Simulation summary

HSE06 predicts that the lead magnesium fluoride PbMgF₆ (#146) has a computed direct band gap of 5.35 eV.